crystal & space group & method & remark & result \\
\hline
NbRh2Al & P4/mmm & DFT-LDA & - & D(E) averaged from about 0.2 eV below to about 0.2 eV above EF 0.552 states/eV per atom; mean magnitude of the group velocity on the Fermi surface 5.644 10⁵ m/s \\
V2Mn3Si & R-3m & r2SCAN+rVV10 & doubtful & D(E) averaged from about 0.2 eV below to about 0.2 eV above EF 0.735 states/eV per atom; spin polarisation of the electronic states near the Fermi level 18.38 %; highest spin moment of any atom 2.153 μ_B \\
CaMgSi & P63mc & optB88-vdW & - & D(E) averaged from about 0.2 eV below to about 0.2 eV above EF 0.093 states/eV per atom \\
TaAl & P4/nmm & r2SCAN+SOC & - & D(E) averaged from about 0.2 eV below to about 0.2 eV above EF 0.582 states/eV per atom; mean magnitude of the group velocity on the Fermi surface 4.840 10⁵ m/s \\